First-principles data

When an m-HfO$_2$ (101) slab in vacuum (P21/c, 5 cation layers) (bare) is calculated with r2SCAN+rVV10 (remark: not checked against measurements), the mean bond distance from O to its 2 nearest-neighbor cations at the surface where the vacuum level is lower is 1.98 Å, the average Bader charge of 2-fold cation-coordinated oxygen at the lower-vacuum-level surface is -1.26 e, the mean bond distance from O to its 3 nearest-neighbor cations at the surface where the vacuum level is lower is 2.11 Å, the average Bader charge of 3-fold cation-coordinated oxygen at the lower-vacuum-level surface is -1.31 e, the mean bond distance from O to its 4 nearest-neighbor cations at the surface where the vacuum level is lower is 2.17 Å and the average Bader charge of 4-fold cation-coordinated oxygen at the lower-vacuum-level surface is -1.35 e.
When a free-standing SnO$_2$(101) thin film (rutile, P42/mnm, 7 cation layers) (bare) is calculated with r2SCAN+rVV10 (remark: not checked against measurements), the avg. bond length of surface O (CN = 2) is 1.99 Å, the mean QTAIM charge of surface O with 2 nearest-neighbour cations is -1.20 e, the avg. bond length of surface O (CN = 3) is 2.13 Å and the mean QTAIM charge of surface O with 3 nearest-neighbour cations is -1.26 e.
We ran r2SCAN+rVV10 on a free-standing (100) film of 6 cation layers cut from rutile (P42/mnm) TiO2 (in-plane lattice relaxed, with areas as cut, bare) (remark: not checked against measurements) and found that its avg. bond length of surface O (CN = 2) is 1.83 Å, its mean QTAIM charge of surface O with 2 nearest-neighbour cations is -1.06 e, its avg. bond length of surface O (CN = 3) is 1.98 Å and its mean QTAIM charge of surface O with 3 nearest-neighbour cations is -1.20 e.
When a free-standing (110) slab of tetragonal (P42/nmc) Hf$_{0.5}$Zr$_{0.5}$O$_2$ with 6 cation layers (indexed on a 3.6 × 3.6 × 5.2 Å cell, Hf and Zr in alternate planes, at -1.5% biaxial strain, bare) is calculated with r2SCAN+rVV10 (remark: not checked against measurements; it may have no barrier to the lower form; only metastable), the avg. bond length of surface O (CN = 2) is 2.03 Å, the mean QTAIM charge of surface O with 2 nearest-neighbour cations is -1.27 e, the avg. bond length of surface O (CN = 4) is 2.23 Å and the mean QTAIM charge of surface O with 4 nearest-neighbour cations is -1.34 e.
When an m-ZrO$_2$ (100) slab in vacuum (P21/c, 6 cation layers) (at +3% biaxial strain, bare) is calculated with r2SCAN+rVV10 (remark: not checked against measurements), the avg. bond length of surface O (CN = 2) is 1.98 Å, the mean QTAIM charge of surface O with 2 nearest-neighbour cations is -1.21 e, the avg. bond length of surface O (CN = 4) is 2.29 Å and the mean QTAIM charge of surface O with 4 nearest-neighbour cations is -1.39 e.
When a free-standing (001) film of 6 cation layers cut from rutile (P42/mnm) GeO2 (bare) is calculated with r2SCAN+rVV10 (remark: not checked against measurements), the avg. bond length of surface O (CN = 2) is 1.87 Å and the mean QTAIM charge of surface O with 2 nearest-neighbour cations is -1.18 e.